Computed values

Task: estimate the DFT-r2SCAN result for CoNiGe4 (P4/mmm).
Answer: D_calc 7.60 g cm⁻³, energy relative to competing phases 43 meV/atom, cohesion energy 4.23 eV atom⁻¹ and N(EF) 0.24 per eV per atom

Q: What does DFT-r2SCAN give for MgSn₆O₁₂ (#148)?
A: The shear modulus of elasticity is 47 GPa and the modulus of elasticity is 124 GPa.

Q: What does rev-vdW-DF2 give for TiNbS₄ (#12)?
A: The formation enthalpy is -1.25 eV atom⁻¹.

Task: estimate the a learned potential, Reuss's bound at 300 K, on a structure that the potential relaxed and DFT didn't result for Cu₁₀Sn₃ (#176).
Answer: Reuss-averaged bulk modulus BR at 300 K (ML potential) 114.8 GPa

Q: What does r²SCAN+rVV10 give for MgSb₂ (#98) (temperature: 300)?
A: The largest eigenvalue of κ_lat (r2SCAN, phonon BTE, T = 300 K) is 4.20 W m⁻¹ K⁻¹, the average LTC at 300 K excluding isotope scattering, from r2SCAN Boltzmann transport calculations is 3.47 W m⁻¹ K⁻¹, the 4ph scattering rate Γ_4ph normalised by the total rate for heat-carrying modes at 300 K (BTE with r2SCAN force constants) is 11.7 %, the cutoff MFP giving half of the total lattice thermal conductivity at 300 K by the BTE with the r2SCAN meta-GGA is 51.6 nm, the lattice thermal conductivity along the a axis at 300 K from the Boltzmann transport equation with r2SCAN is 3.05 W m⁻¹ K⁻¹ and the r2SCAN lattice thermal conductivity κL in the b direction at 300 K from the phonon Boltzmann equation is 3.05 W m⁻¹ K⁻¹.

Task: estimate the DFT-HSE06 result for ZnB₂O₄ (zinc metaborate) (#82) (temperature: 300).
Answer: highest principal lattice thermal conductivity at 300 K from the Peierls–Boltzmann equation with the HSE06 hybrid functional 29.41 W m⁻¹ K⁻¹, orientation-averaged phonon thermal conductivity at 300 K excluding phonon-isotope scattering (BTE with the HSE06 hybrid functional) 30.32 W m⁻¹ K⁻¹, fractional four-phonon scattering rate Γ4/Γ_tot of heat-carrying phonons at 300 K from the HSE06 Boltzmann transport equation (BTE) 4.8 %, Λ at κ_cum/κL = 0.5 (HSE06 phonon BTE, 300 K) 234.4 nm, κL along a at 300 K (HSE06, BTE) 28.81 W m⁻¹ K⁻¹ and κ_lat along the b axis at 300 K from the phonon Boltzmann equation in HSE06 28.81 W m⁻¹ K⁻¹

Task: estimate the r²SCAN+rVV10 result for BeSiN₂ (beryllium silicon nitride) (#29).
Answer: shear modulus of elasticity 189 GPa and modulus of elasticity 449 GPa

Q: What does r²SCAN+rVV10 give for In2C3Te3 (P3m1)?
A: The D_calc is 5.39 g cm⁻³, the energy relative to competing phases is 33 meV/atom and the cohesion energy is 4.72 eV atom⁻¹.